Calculated properties

amorphous TiSi2O6, one Kr atom, at one cell's bottleneck, in a ring of 3 Ti, 4 Si and 7 O atoms, centred 2.19 Å from the nearest atom of the undisturbed glass, closest contact Kr to O 2.66 Å, at the transition state
functional: r2SCAN+rVV10
remark: a learned potential made the glass
net atomic charge on Kr (Bader): 0.03 e
largest atomic displacement u_max (glass atoms only): 0.58 angstrom
deformation energy of the glass: 1.01 eV

quartz (silicon dioxide) (P3₂21), complex formed by phosphorus incorporated on the silicon sublattice and zirconium incorporated on the silicon sublattice, charge 0, spin 1/2, about C1 symmetry, nucleus: O with 1 P at 1.58 Å and 1 Zr at 1.99 Å, 1.58 Å from the atom with the most spin
functional: HSE06
remark: this charge is never the stable one
¹⁷O A-tensor eigenvalue of smallest magnitude: -6.68 MHz
¹⁷O HFC principal value A_ii (second largest in magnitude): -6.94 MHz
oxygen-17 hyperfine interaction tensor eigenvalue farthest from zero: -17.0 MHz
core-polarisation term of the isotropic ¹⁷O HFCC: 2.06 MHz

layered hexagonal AlN alloyed with Zn and Ge (8.33% and 8.33% of the cation sublattice, respectively), flat layers imposed, zero stress, one Al₄₀Zn₄Ge₄N₄₈ special quasirandom structure (SQS)
functional: PBEsol
remark: the same calculation in HSE06 missed its lab check
theoretical bandgap (counting any defect levels): 2.28 eV

Hf(CH₃O)* → Hf* + CH₃O* on the Si-terminated HfSi(210) surface (b < c < a setting)
functional: r2SCAN+rVV10//rev-vdW-DF2
remark: this method puts whole depositions too far uphill
reaction energy at infinite separation of the adsorbed species: 1.16 eV

Rh in place of one Ir atom 0.8 Å below the Si-terminated IrSi(011) surface, axes b < a < c
functional: BEEF-vdW on rescaled rev-vdW-DF2 geometries
remark: the same calculation in rev-vdW-DF2 missed its lab check on pure metals
substitutional formation energy E_form (Rh supplied by solid rhodium, Ir removed to solid iridium): -0.33 eV
impurity segregation energy, E(this site) − E(same site type 3.5 Å deep): -0.02 eV

missing aluminum atom near the interface of Al₀.₅Ga₀.₅N coherently grown on GaN(0001), 4.1 Å into the Al0.5Ga0.5N from interface 1, the Ga face, (0001), of GaN against Al0.5Ga0.5N, at a site bonded to 4 N, Fermi level at the VBM of GaN, against fcc Al
functional: HSE06
remark: one site in one model; a hybrid's energy for a metal is a doubtful reference; not checked against measurements
defect formation energy E_f for q = 0: 9.67 eV
defect formation energy E_f for q = -1: 11.07 eV
defect formation energy E_f for q = -2: 12.88 eV
defect formation energy E_f for q = -3: 14.96 eV

Ru₂Al₃ (I4/mmm), tungsten incorporated on the aluminum sublattice, most stable of the symmetry-inequivalent sites
functional: RPBE on r2SCAN geometries
remark: not checked against measurements
heat of solution of tungsten (references: bulk W and bulk Al): 0.92 eV

non-crystalline HfO₂ layer over a non-crystalline InGaZn₄O₇ underlayer, Hf atom (bonded to 5 O at 2.02 to 2.31 Å and 1 Ga at 3.13 Å; 2.0 Å from the defect's centre; 0.3 Å into the amorphous HfO2 from the interface) at an O vacancy (charge 0; 0.6 Å into the amorphous InGaZn4O7 from the interface) in a stack
functional: r2SCAN ΔSCF on HSE06 geometries
remark: atoms' shifts narrowly missed their lab check; one small model of the interface; the frozen core made Hf's shifts 21% too large in test molecules
Hf 4f core-level shift (CLS) referenced to the same atom in the defect-free cell: -0.06 eV